According to r2SCAN+rVV10, the reaction MeSO3H → O3SMe* + H* (by O-H scission, opening one of the surface's Si-O bonds; MeSO3H = methanesulfonic acid) on methylated a-SiO2 (SiOCH model) with 2.8 Si-CH3 and 1.4 OH per nm² (1.45 nm² periodic slab model) (remark: one patch of a glass that a learned potential made; the slab may have a lower form) has a H–O separation at the saddle point for the bond that forms of 0.97 angstrom, an O–Si separation at the saddle point for the bond that forms of 1.69 angstrom, a dTS(O–H) of the bond cleaved in the reaction of 1.88 angstrom, a dTS(O–Si) of the bond cleaved in the reaction of 2.62 angstrom and a lower bound for the imaginary normal-mode frequency of the first-order saddle point of 76 cm⁻¹.
According to r2SCAN+rVV10, the reaction PhCOOH → C7H5O2* + H* (by O-H scission; PhCOOH = benzoic acid) on amorphous Al2O3 with 7.2 OH per 100 Å² of surface (1.11 nm² periodic slab model) (remark: one patch of a glass that a learned potential made; other bonds change too; the slab has a lower form) has a H–O separation at the saddle point for the bond that forms of 1.22 angstrom, an O–Al separation at the saddle point for the bond that forms of 1.89 angstrom, a dTS(O–H) of the bond cleaved in the reaction of 1.23 angstrom and a lower bound for the imaginary normal-mode frequency of the first-order saddle point of 523 cm⁻¹.
At the r2SCAN+rVV10 level, the reaction Ru(C6H6)(chd) → C12H13Ru* + H* (by C-H scission; Ru(C6H6)(chd) = (benzene)(1,3-cyclohexadiene)ruthenium) on amorphous WO3 with 4.1 OH/nm² (model of the native oxide on W) (1.46 nm² periodic slab model) (remark: one patch of a glass that a learned potential made) shows a H–O separation at the saddle point for the bond that forms of 1.21 angstrom, a C–W separation at the saddle point for the bond that forms of 2.13 angstrom, a dTS(C–H) of the bond cleaved in the reaction of 1.39 angstrom and a lower bound for the imaginary normal-mode frequency of the first-order saddle point of 1153 cm⁻¹.
At the r2SCAN+rVV10 level, the reaction C4H10O3P* + H2 → BuPO3H2 + H* at a full inhibitor layer of butylphosphonic acid (bound by BuPO3H2 + OH* → PC4H10O3* + H2O; 4.7 per nm²) on amorphous Ta2O5 with 4.7 OH per 100 Å² of surface (1.27 nm² periodic slab model) (remark: one patch of a glass that a learned potential made; the reference surface relaxed to a lower form; the slab has a lower form) shows a H–O separation at the saddle point for the bond that forms of 1.31 angstrom, a H–Ta separation at the saddle point for the bond that forms of 1.95 angstrom, a transition-state distance of the cleaved H-H bond of 0.90 angstrom, an O-Ta interatomic distance at the TS geometry (shorter of two bonds broken in the reaction) of 2.08 angstrom, an oxygen–tantalum distance in the transition state for the longer of the two such bonds broken in the reaction of 3.57 angstrom and a lower bound for the imaginary normal-mode frequency of the first-order saddle point of 414 cm⁻¹.
According to r2SCAN+rVV10, the reaction O-H* + Ti(OiPr)4 → O-Ti(OiPr)3* + iPrOH (first ligand exchange) on hydroxylated m-HfO2(-111) with 2.3 terminal and 2.3 bridging OH groups per nm² (1.31 nm² simulation cell) has a TS distance between the H and O atoms that become bonded of 1.13 angstrom, a TS distance between the Ti and O atoms that become bonded of 2.10 angstrom, a TS bond length of the O–H bond that is cleaved of 1.28 angstrom, a TS bond length of the Ti–O bond that is cleaved of 2.05 angstrom and a lower bound on the size of the imaginary frequency along the reaction coordinate at the TS of 619 cm⁻¹.
At the r2SCAN+rVV10 level, the reaction O-H* + MoOF4 → O-MoF4(OH)* on Cu2O(100) with 5.6 bridging OH per 100 Å² (model for the native oxide on copper) (1.43 nm² periodic slab model) shows a H–O separation at the saddle point for the bond that forms of 1.10 angstrom, a Mo–O separation at the saddle point for the bond that forms of 2.21 angstrom, a dTS(O–H) of the bond cleaved in the reaction of 1.38 angstrom and a lower bound for the imaginary normal-mode frequency of the first-order saddle point of 861 cm⁻¹.
At the r2SCAN+rVV10 level, the reaction O-H* + RuO4 → O-RuO3(OH)* on hydroxylated m-ZrO2(-111) with 4.5 bridging OH/nm² (1.33 nm² periodic slab model) shows a H–O separation at the saddle point for the bond that forms of 1.16 angstrom, a Ru–O separation at the saddle point for the bond that forms of 2.19 angstrom, a dTS(O–H) of the bond cleaved in the reaction of 1.28 angstrom, a lower bound for the imaginary normal-mode frequency of the first-order saddle point of 1261 cm⁻¹ and a ZPE correction to ETS (reference: separated reactants) of -0.08 eV.